DFT results

| Compound | System | Method | Remark | Result |
|---|---|---|---|---|
| WHCp2 adsorbed on W(110) | - | rev-vdW-DF2 | - | net atoms-in-molecules (AIM) charge of the adsorbate -1.30 e; Δφ on adsorption at 1.78 nm² per adsorbate -0.99 eV; top harmonic vibrational frequency of the adsorbed species 3151 cm⁻¹ |
| Si2H6/TiN(100), clean surface | adsorbed as the whole molecule, 0.86 per square nanometre | r2SCAN+rVV10 | some Bader basins are ill defined | net QTAIM charge of the adsorbate 0.08 e |
| H adatom on Rh(111) precovered with 3.0 PF3 per nm² | 1.01 nm² of surface per periodic cell | rev-vdW-DF2 | - | net atoms-in-molecules (AIM) charge of the adsorbate -0.16 e; change in work function due to adsorption 0.00 eV; top harmonic vibrational frequency of the adsorbed species 1098 cm⁻¹ |
| acetylacetone (enol) adsorbed on bare Ru(0001) | adsorbed as the whole molecule, 0.99 per square nanometre | r2SCAN+rVV10 | - | net QTAIM charge of the adsorbate -0.59 e; adsorbate-induced work function change -1.20 eV |
| BCl2* on Ir(111) | - | rev-vdW-DF2 | - | net atoms-in-molecules (AIM) charge of the adsorbate -0.01 e; Δφ on adsorption at 1.03 nm² per adsorbate -0.02 eV; top harmonic vibrational frequency of the adsorbed species 745 cm⁻¹ |
| Ta(NtBu)(NEt2)3 adsorbed on hydroxylated α-Al2O3(0001), with 15.3 bridging OH per nm² | adsorbed as the whole molecule, 0.73 per square nanometre | r2SCAN+rVV10 | - | net QTAIM charge of the adsorbate 0.01 e; adsorption-induced vacuum level shift -0.08 eV |
| MoO(C2H5)F3 adsorbed on Mo(110) | - | rev-vdW-DF2 | some starts fell apart, so it may be short-lived | net atoms-in-molecules (AIM) charge of the adsorbate -1.83 e; Δφ on adsorption at 1.12 nm² per adsorbate 0.02 eV; top harmonic vibrational frequency of the adsorbed species 2995 cm⁻¹ |
| EtNH2 adsorbed on bare NiSi(010), in the setting Pnma, whose b is the shortest axis | coverage 0.89 per nm², intact | r2SCAN+rVV10 | the thin slab distorts; the surface is metastable, as it has a lower form | net QTAIM charge of the adsorbate -0.05 e; adsorbate-induced work function change -1.04 eV |
| α-quartz SiO2(0001) (9.7 geminal silanols per nm²) with adsorbed WCl5 | adsorbed as the whole molecule, 0.70 per square nanometre | r2SCAN+rVV10 | - | net QTAIM charge of the adsorbate -0.05 e; adsorption-induced vacuum level shift 0.26 eV; adsorbate spin magnetic moment from Hirshfeld partitioning (absolute value) 0.97 μB |
| atomic Br adsorbed on bare CoSi2(111), ending in a Si-Co-Si trilayer | 0.91 adsorbates per nm² | r2SCAN+rVV10 | - | net QTAIM charge of the adsorbate -0.54 e; adsorbate-induced work function change -0.16 eV; adsorbate spin magnetic moment from Hirshfeld partitioning (absolute value) 0.00 μB |
| Ti(CH3C(CH2)CH3)Cl3 adsorbed on Al-terminated γ-TiAl(110) | - | rev-vdW-DF2 | some starts fell apart, so it may be short-lived | net atoms-in-molecules (AIM) charge of the adsorbate -2.37 e; Δφ on adsorption at 1.37 nm² per adsorbate 0.24 eV; top harmonic vibrational frequency of the adsorbed species 3003 cm⁻¹ |
| H2O adsorbed on a free monolayer of MoSe2 | coverage 0.66 per nm², intact | r2SCAN+rVV10 | - | net QTAIM charge of the adsorbate -0.01 e; adsorption-induced vacuum level shift 0.21 eV |
| CH3F on H-terminated Si(111), all top-layer Si dangling bonds capped by H | adsorbed as the whole molecule, 0.87 per square nanometre | r2SCAN+rVV10 | - | net QTAIM charge of the adsorbate -0.02 e; adsorption-induced vacuum level shift -0.30 eV |
| NH3 adsorbed at the bare (001) face of monoclinic HfO2 | adsorbed as the whole molecule, 0.95 per square nanometre | r2SCAN+rVV10 | the surface is metastable, as it has a lower form | net QTAIM charge of the adsorbate 0.07 e; adsorption-induced vacuum level shift -0.76 eV |
| RuCp2 adsorbed on bare RuO2(110) | coverage 0.85 per nm², intact | r2SCAN+rVV10 | the slab's magnetism is unchecked; the slab's magnetism is probably much exaggerated | net QTAIM charge of the adsorbate 0.21 e; adsorbate-induced work function change -1.06 eV; adsorbate spin magnetic moment from Hirshfeld partitioning (absolute value) 0.00 μB |
| aniline inhibitor adsorbed on uncovered Pt(111) | adsorbed as the whole molecule, 0.94 per square nanometre | r2SCAN+rVV10 | - | net QTAIM charge of the adsorbate 0.30 e; adsorbate-induced work function change -1.56 eV |